Computed values

the gas-phase dissociative ionization e⁻ + CoCp(N2) → Co(N2)⁺ + Cp + 2 e⁻ by CCSD(T)//ωB97X-D3(BJ) (remark: not checked against measurements; a large triples correction) => 0 K thermochemical limit for the reaction 10.81 eV
gas-phase dissociative ionization e⁻ + P(NH2)(NHtBu)2 → P(NHtBu)2⁺ + NH2 + 2 e⁻ by PBE0-D3(BJ)//ωB97X-D3(BJ) (remark: not checked against measurements) => 0 K thermochemical limit for the reaction 8.51 eV